Simulation summary

Within r²SCAN+rVV10, tetragonal Au2La2Sb (No. 127) is found to have an interband part of Im ε(ω) at a photon energy of 3 eV of 11 and an interband part of Im ε(ω) at a photon energy of 5 eV of 6.8.
Within r²SCAN+rVV10, cubic Bi12CaPt4 (No. 204) is found to have an interband part of Im ε(ω) at a photon energy of 3 eV of 13 and an interband part of Im ε(ω) at a photon energy of 5 eV of 6.1.
Within r²SCAN+rVV10, monoclinic Ba2LaS3 (No. 12) is found to have an interband part of Im ε(ω) at a photon energy of 3 eV of 0.15 and an interband part of Im ε(ω) at a photon energy of 5 eV of 4.5.
Within r2SCAN, Ca2Ir4PtB4 (Fmmm) is found to have an interband part of Im ε(ω) at a photon energy of 0.5 eV of 9.5, an interband part of Im ε(ω) at a photon energy of 0.75 eV of 14, an interband part of Im ε(ω) at a photon energy of 1 eV of 21, an interband part of Im ε(ω) at a photon energy of 1.25 eV of 23, an interband part of Im ε(ω) at a photon energy of 1.5 eV of 28 and an interband part of Im ε(ω) at a photon energy of 2 eV of 21.
Within r2SCAN, hexagonal Co3GeTi2 (No. 194) is found to have an interband part of Im ε(ω) at a photon energy of 3 eV of 18 and an interband part of Im ε(ω) at a photon energy of 5 eV of 8.3.
trigonal Al8CaMg3 (No. 156) was studied in r2SCAN, where its interband part of Im ε(ω) at a photon energy of 0.5 eV equals 210, its interband part of Im ε(ω) at a photon energy of 0.75 eV equals 120, its interband part of Im ε(ω) at a photon energy of 1 eV equals 67, its interband part of Im ε(ω) at a photon energy of 1.25 eV equals 50, its interband part of Im ε(ω) at a photon energy of 1.5 eV equals 40 and its interband part of Im ε(ω) at a photon energy of 2 eV equals 26.
Ca4Y3ScSe8 (R-3m) was studied in r2SCAN, where its interband part of Im ε(ω) at a photon energy of 3 eV equals 0.69 and its interband part of Im ε(ω) at a photon energy of 5 eV equals 5.9.
hexagonal Ge2Pd6S (No. 189) was studied in r2SCAN, where its interband part of Im ε(ω) at a photon energy of 0.5 eV equals 92, its interband part of Im ε(ω) at a photon energy of 0.75 eV equals 38, its interband part of Im ε(ω) at a photon energy of 1 eV equals 31, its interband part of Im ε(ω) at a photon energy of 1.25 eV equals 27, its interband part of Im ε(ω) at a photon energy of 1.5 eV equals 24 and its interband part of Im ε(ω) at a photon energy of 2 eV equals 22.
Within r2SCAN, tetragonal CaCu9Sn2 (No. 127) is found to have an interband part of Im ε(ω) at a photon energy of 3 eV of 11 and an interband part of Im ε(ω) at a photon energy of 5 eV of 6.0.
Within r2SCAN, monoclinic Co2RuSc8 (No. 12) is found to have an interband part of Im ε(ω) at a photon energy of 3 eV of 18 and an interband part of Im ε(ω) at a photon energy of 5 eV of 6.6.
PtAl (C2/m) was studied in r2SCAN, where its interband part of Im ε(ω) at a photon energy of 3 eV equals 14 and its interband part of Im ε(ω) at a photon energy of 5 eV equals 9.4.
Within r2SCAN, rhombohedral AlBa2CuZn6 (No. 166) is found to have an interband part of Im ε(ω) at a photon energy of 3 eV of 11 and an interband part of Im ε(ω) at a photon energy of 5 eV of 4.2.